According to rVV10, Cl_S (site 1 of 2) in SnPt₃S₄Se₄ (P-3m1) (1 of 16 replaced) has a substitution energy of 0.47 eV. According to PBEsol, Zr substituting for Hg in zinc-blende HgSe (F-43m) (1 in 16) (remark: doubtful: it includes the strain energy of another functional's geometry) has a substitution energy of -0.93 eV. According to mBEEF, Au_Ag (6-fold site) in Ca₃Ag₈ (Im-3m) (1 of 32 replaced) has a substitution energy of -0.62 eV. At the optPBE-vdW level, Ni_Pt in Mg₅Rh₂Pt (Pbam) (1 of 4 replaced) shows a substitution energy of 1.57 eV. At the PET-OMat-S (machine-learned potential) level, vanadium on the titanium site in TiNbSi₂As₂ (P4mm) (1 of 4 replaced) shows a substitution energy of 0.62 eV. At the PBEsol level, Te substituting for In in YInO3 (P63cm) (1 in 6) shows a substitution energy of 3.07 eV. At the PET-MAD-S 1.6 (machine-learned potential) level, F substituting for N in δ′-NbN (P63/mmc) (1 in 18) shows a substitution energy of 1.14 eV. According to PET-MAD-S 1.6 (machine-learned potential), Zn substituting for Mg in Mg2NiCu3 (R-3m) (1 in 8) has a substitution energy of 0.35 eV. According to r2SCAN+D3(BJ), Si_Sb (3-fold site) in stibnite Sb₂S₃ (1 of 16 replaced) has a substitution energy of 0.45 eV. At the r2SCAN+D4+SOC level, I_Se in Zn₃Se₂Te (Imm2) (1 of 10 replaced) (remark: doubtful: it includes the strain energy of another functional's geometry) shows a substitution energy of 2.14 eV. According to PBEsol, Bi substituting for Te (4-fold site) in Sc4GeTe4 (C2/m) (1 in 24) has a substitution energy of 1.85 eV. According to MS-PBEl, Au_Al in cubic TiAl₃ (1 of 24 replaced) (remark: doubtful: it includes the strain energy of another functional's geometry) has a substitution energy of -1.39 eV.